DFT results

At the HSE06 level, the (001) surface of monoclinic NaSbS2 (space group C2/c) (8.5 Å film) shows a surface energy of 0.19 J/m2.

At the PBEsol level, the (11-20) surface of rhombohedral Ru2Mo4NbTi (space group R-3m) (11.0 Å thick) shows a surface energy of 2.66 J/m2.

According to HSE12s, the (111) surface of Sc6Si2C (space group Fm-3m) (15.0 Å film) (remark: doubtful: it includes the strain energy of another functional's geometry) has a surface energy of 1.14 J/m2.

According to WC, the (001) surface of monoclinic Zn6Ag3Au2 (space group C2/m) (10.0 Å thick) (remark: doubtful: it includes the strain energy of another functional's geometry) has a surface energy of 1.24 J/m2.

According to SCAN+rVV10, the (101) surface of tetragonal Ti2Ge (space group I4/mcm) (11.7 Å thick) (remark: doubtful: it includes the strain energy of another functional's geometry) has a surface energy of 2.22 J/m2.

At the r²SCAN level, the (100) surface of tetragonal MoGaO4F (space group P4/nmm) (10.2 Å thick) (remark: doubtful: it includes the strain energy of another functional's geometry) shows a surface energy of 0.52 J/m2.

According to HSE06, the (001) surface of rock-salt InSe (space group Fm-3m) (8.7 Å thick) (remark: doubtful: it includes the strain energy of another functional's geometry) has a surface energy of 0.21 J/m2.

At the PBEsol level, the (001) surface of tetragonal YMgGe (space group I4/mmm) (15.1 Å thick) shows a surface energy of 0.98 J/m2.

According to r²SCAN, the (11-20) surface of rhombohedral Zr3Mg (space group R-3m) (12.7 Å thick) has a surface energy of 1.55 J/m2.

At the LDA level, the (010) surface of InGa2BAs4 (space group Cm) (9.8 Å film) (remark: doubtful: it includes the strain energy of another functional's geometry) shows a surface energy of 0.63 J/m2.

At the r²SCAN level, the (001) surface of K2VBr6 (space group C2/m) (11.8 Å film) shows a surface energy of 0.08 J/m2.

At the HSE06 level, the (101) surface of tetragonal ZnPt5Ta4 (space group P4/mmm) (5.6 Å thick) (remark: doubtful: it includes the strain energy of another functional's geometry) shows a surface energy of 2.55 J/m2.

According to BEEF-vdW, the (10-10) surface of CuIn6Sb2 (space group P-62m) (13.6 Å film) (remark: doubtful: it includes the strain energy of another functional's geometry) has a surface energy of 0.35 J/m2.

At the PBEsol level, the (010) surface of monoclinic Sc4N2Se3 (space group C2/m) (3.7 Å thick) shows a surface energy of 0.82 J/m2.

At the r²SCAN level, the (11-20) surface of trigonal RuPbTeO6 (space group P312) (5.3 Å thick) (remark: doubtful: it includes the strain energy of another functional's geometry) shows a surface energy of 0.63 J/m2.

At the SevenNet-0 (machine-learned potential) level, the (100) surface of monoclinic NbZr5C5 (space group C2/m) (4.9 Å thick) (remark: doubtful) shows a surface energy of 3.25 J/m2.

According to rMS-RPBEl, the (110) surface of tetragonal GaLa3O (space group P4/mmm) (8.0 Å thick) (remark: doubtful: it includes the strain energy of another functional's geometry) has a surface energy of 0.57 J/m2.

At the vdW-DF3-opt1 level, the (100) surface of tetragonal Al2Ni2Y (space group I4/mmm) (7.9 Å thick) (remark: doubtful: it includes the strain energy of another functional's geometry) shows a surface energy of 1.73 J/m2.

At the SevenNet-0 (machine-learned potential) level, the (001) surface of Na2HgF4 (space group C2/m) (15.3 Å film) shows a surface energy of 0.25 J/m2.

According to CHGNet 0.3.0 (machine-learned potential), the (11-20) surface of trigonal Th2N2S (space group P-3m1) (15.9 Å thick) has a surface energy of 0.68 J/m2.

According to BEEF-vdW, the (10-10) surface of trigonal InPd3Hf2 (space group P-3m1) (12.0 Å thick) (remark: doubtful: it includes the strain energy of another functional's geometry) has a surface energy of 1.52 J/m2.

At the r²SCAN level, the (10-10) surface of hexagonal Nb2TiC (space group P6_3/mmc) (5.3 Å thick) shows a surface energy of 2.52 J/m2.

At the r2SCAN+rVV10 level, the (110) surface of tetragonal CrMo2W (space group P4/mmm) (6.5 Å thick) shows a surface energy of 3.58 J/m2.

At the HSE06 level, the (10-10) surface of TiRhAs (space group P-62m) (22.3 Å film) (remark: doubtful: it includes the strain energy of another functional's geometry) shows a surface energy of 2.07 J/m2.